Computed values

## amorphous Ga-Zn oxide (Ga:Zn = 2:1), O atom (bonded to 4 Ga at 1.89 to 2.18 Å), defect-free, quenched sample 2
r2SCAN with semicore states results
remark: such values missed their lab check; a learned potential made the glass
quadrupole coupling C_Q of ¹⁷O: 3.43 MHz

## amorphous InGaZnO4 quenched at 3 K/ps, O atom (bonded to 1 In and 3 Zn at 1.93 to 2.15 Å), pristine structure from quench run 5
HSE06 on r2SCAN geometries results
remark: such values missed their lab check; a learned potential made the glass
quadrupole coupling C_Q of ¹⁷O: -3.13 MHz

## amorphous In-Zn oxide (In:Zn = 1:2), O atom (bonded to 1 In and 3 Zn; 2.21 Å from the defect) at interstitial H (charge +1; as a hydroxyl; nearest metals Zn at 2.4 Å, Zn at 2.6 Å, Zn at 2.6 Å, In at 2.7 Å and Zn at 2.8 Å)
LAK on r2SCAN geometries results
remark: such values missed their lab check; a learned potential made the glass
quadrupole coupling C_Q of ¹⁷O: 2.24 MHz

## amorphous InGaZnO_x (In/Ga/Zn molar ratio 3/1/2), O atom (bonded to 4 In; 3.68 Å from the defect) at an O vacancy holding one H (charge +1; as H on metal; the missing O was bonded to 3 In; nearest metals In at 2.0 Å, In at 2.0 Å, In at 2.2 Å, Ga at 3.5 Å and Zn at 3.7 Å)
HSE06 on r2SCAN geometries results
remark: such values missed their lab check; a learned potential made the glass
quadrupole coupling C_Q of ¹⁷O: -2.94 MHz

## amorphous In-Ga-Zn oxide (In:Ga:Zn = 5:1:3), O atom (bonded to 3 In and 1 Zn at 2.00 to 2.19 Å), defect-free, quenched sample 1
r2SCAN with semicore states results
remark: such values missed their lab check; a learned potential made the glass
quadrupole coupling C_Q of ¹⁷O: -0.90 MHz

## gallium zinc oxide (amorphous, 1 Ga per 2 Zn), O atom (bonded to 2 Ga and 2 Zn at 1.87 to 2.01 Å), pristine structure from quench run 2
r2SCAN meta-GGA results
remark: such values missed their lab check; a learned potential made the glass
quadrupole coupling C_Q of ¹⁷O: 2.44 MHz
field-gradient asymmetry η: 0.47

## amorphous In-Ga-Zn oxide (In:Ga:Zn = 4:2:3), O atom (bonded to 2 In and 1 Zn; 2.96 Å from the defect) at interstitial H (charge +1; as a hydroxyl; nearest metals In at 2.7 Å, Ga at 2.7 Å, In at 2.8 Å, In at 2.8 Å and Ga at 3.2 Å)
HSE06 on r2SCAN geometries results
remark: such values missed their lab check; a learned potential made the glass
quadrupole coupling C_Q of ¹⁷O: 5.59 MHz

## amorphous In-Ga-Zn oxide (In:Ga:Zn = 10:1:1), O atom (bonded to 3 In at 2.08 to 2.17 Å), defect-free, quenched sample 3
r2SCAN with semicore states results
remark: such values missed their lab check; a learned potential made the glass
quadrupole coupling C_Q of ¹⁷O: 3.14 MHz

## amorphous InGaZnO_x (In/Ga/Zn molar ratio 1/2/1), O atom (of a hydroxyl; neighbours Ga at 1.85 Å (which has 4 O), Zn at 1.95 Å (4 O); H at 1.008 Å; 1.01 Å from the defect) at interstitial H (charge -1; as a hydroxyl; nearest metals Zn at 2.4 Å, Ga at 2.5 Å, Zn at 2.6 Å, Ga at 2.7 Å and Zn at 2.7 Å)
r2SCAN meta-GGA results
remark: such values missed their lab check; a learned potential made the glass; it may ionize in a larger cell; metals trap two of the electrons, and in HSE06 such forms are almost never as stable as charge +1
quadrupole coupling C_Q of ¹⁷O: 5.42 MHz
field-gradient asymmetry η: 0.60

## amorphous InGaZnO_x (In/Ga/Zn molar ratio 4/1/1), O atom (bonded to 2 In and 1 Ga; to 3 In and 1 Ga without the defect; 2.30 Å from the defect) at interstitial H (charge -1; as H on metal; nearest metals In at 1.8 Å, In at 2.0 Å, In at 2.9 Å, In at 3.0 Å and Ga at 3.0 Å)
HSE06 on r2SCAN geometries results
remark: such values missed their lab check; a learned potential made the glass; usually not the lowest form at this charge
quadrupole coupling C_Q of ¹⁷O: 5.95 MHz

## gallium zinc oxide (amorphous, 5 Ga per 1 Zn), O atom (bonded to 2 Ga and 1 Zn; 3.23 Å from the defect) at an O vacancy holding one H (charge -1; as H on metal; the missing O was bonded to 3 Ga; nearest metals Ga at 1.5 Å, Ga at 1.7 Å, Ga at 1.9 Å, Ga at 3.3 Å and Ga at 3.5 Å)
r2SCAN meta-GGA results
remark: such values missed their lab check; a learned potential made the glass; metals trap two of the electrons, and in HSE06 such forms are almost never as stable as charge +1
quadrupole coupling C_Q of ¹⁷O: 3.40 MHz
field-gradient asymmetry η: 0.60

## indium gallium oxide (amorphous, 3 In per 1 Ga), O atom (bonded to 3 In and 1 Ga; 3.58 Å from the defect) at interstitial H (charge -1; as a hydroxyl; nearest metals In at 2.6 Å, In at 2.6 Å, In at 3.2 Å, Ga at 3.2 Å and In at 3.3 Å)
HSE06 on r2SCAN geometries results
remark: such values missed their lab check; a learned potential made the glass; it may ionize in a larger cell; metals trap two of the electrons, and in HSE06 such forms are almost never as stable as charge +1
quadrupole coupling C_Q of ¹⁷O: -1.28 MHz

## gallium zinc oxide (amorphous, 1 Ga per 1 Zn), O atom (bonded to 1 Ga and 3 Zn; 3.24 Å from the defect) at an O vacancy (charge 0; the missing O was bonded to 2 Ga and 1 Zn; nearest metals Ga at 1.4 Å, Zn at 1.8 Å, Ga at 2.1 Å, Ga at 3.3 Å and Zn at 3.3 Å)
HSE06 on r2SCAN geometries results
remark: such values missed their lab check; a learned potential made the glass
quadrupole coupling C_Q of ¹⁷O: -3.62 MHz

## amorphous InGaZnO_x (In/Ga/Zn molar ratio 2/2/1), O atom (bonded to 3 In and 1 Ga at 1.94 to 2.43 Å), pristine structure from quench run 1
r2SCAN meta-GGA results
remark: such values missed their lab check; a learned potential made the glass
quadrupole coupling C_Q of ¹⁷O: 3.31 MHz
field-gradient asymmetry η: 0.47

## amorphous In-Ga-Zn oxide (In:Ga:Zn = 1:1:2), O atom (bonded to 2 In and 1 Ga at 1.85 to 2.22 Å), defect-free, quenched sample 6
LAK on r2SCAN geometries results
remark: such values missed their lab check; a learned potential made the glass
quadrupole coupling C_Q of ¹⁷O: 5.51 MHz

## indium gallium oxide (amorphous, 2 In per 1 Ga), O atom (bonded to 4 In; to 3 In without the defect; 2.77 Å from the defect) at interstitial H (charge -1; as H on metal; nearest metals In at 1.9 Å, Ga at 2.4 Å, In at 2.6 Å, Ga at 2.9 Å and In at 3.0 Å)
HSE06 on r2SCAN geometries results
remark: such values missed their lab check; a learned potential made the glass; usually not the lowest form at this charge; the sign means little, as η is near 1
quadrupole coupling C_Q of ¹⁷O: -2.99 MHz

## amorphous InGaZnO_x (In/Ga/Zn molar ratio 3/2/1), O atom (bonded to 1 In, 1 Ga and 1 Zn; 2.63 Å from the defect) at an O vacancy holding two H (charge 0; as two H on metals; the missing O was bonded to 2 In, 1 Ga and 1 Zn; nearest metals Zn at 1.9 Å, Ga at 2.1 Å, In at 2.5 Å, In at 3.1 Å and In at 3.6 Å)
r2SCAN meta-GGA results
remark: such values missed their lab check; a learned potential made the glass
quadrupole coupling C_Q of ¹⁷O: 5.46 MHz
field-gradient asymmetry η: 0.33

## indium zinc oxide (amorphous, 1 In per 3 Zn), O atom (bonded to 2 In and 2 Zn; 3.51 Å from the defect) at interstitial H (charge -1; as a hydroxyl; nearest metals Zn at 2.3 Å, Zn at 2.4 Å, Zn at 2.5 Å, Zn at 2.7 Å and Zn at 2.9 Å)
LAK on r2SCAN geometries results
remark: such values missed their lab check; a learned potential made the glass; it may ionize in a larger cell; metals trap two of the electrons, and in HSE06 such forms are almost never as stable as charge +1; includes a lasting rearrangement of the glass
quadrupole coupling C_Q of ¹⁷O: 1.70 MHz

## amorphous InGaZnO_x (In/Ga/Zn molar ratio 1/3/6), O atom (bonded to 1 Ga and 3 Zn; 3.85 Å from the defect) at interstitial H (charge -1; as H on metal; nearest metals Zn at 1.6 Å, Zn at 1.7 Å, Ga at 2.3 Å, Zn at 2.8 Å and In at 3.1 Å)
r2SCAN meta-GGA results
remark: such values missed their lab check; a learned potential made the glass; usually not the lowest form at this charge
quadrupole coupling C_Q of ¹⁷O: 2.69 MHz
field-gradient asymmetry η: 0.07

## amorphous In-Ga-Zn oxide (In:Ga:Zn = 5:1:6), O atom (bonded to 4 In; 2.99 Å from the defect) at an O vacancy (charge +2; the missing O was bonded to 3 In; nearest metals In at 2.3 Å, In at 2.5 Å, In at 3.0 Å, In at 3.2 Å and In at 3.3 Å)
HSE06 on r2SCAN geometries results
remark: such values missed their lab check; a learned potential made the glass; includes a lasting rearrangement of the glass
quadrupole coupling C_Q of ¹⁷O: 2.25 MHz

## amorphous InGaZnO_x (In/Ga/Zn molar ratio 1/3/2), O atom (bonded to 2 Ga and 1 Zn at 1.84 to 1.93 Å), pristine structure from quench run 4
r2SCAN meta-GGA results
remark: such values missed their lab check; a learned potential made the glass
quadrupole coupling C_Q of ¹⁷O: 4.76 MHz
field-gradient asymmetry η: 0.57

## amorphous In-Ga oxide (In:Ga = 1:1), O atom (bonded to 3 In and 1 Ga; 3.20 Å from the defect) at interstitial H (charge -1; as a hydroxyl; nearest metals Ga at 2.3 Å, In at 2.5 Å, In at 2.7 Å, In at 2.7 Å and In at 2.9 Å)
LAK on r2SCAN geometries results
remark: such values missed their lab check; a learned potential made the glass; metals trap two of the electrons, and in HSE06 such forms are almost never as stable as charge +1
quadrupole coupling C_Q of ¹⁷O: 3.66 MHz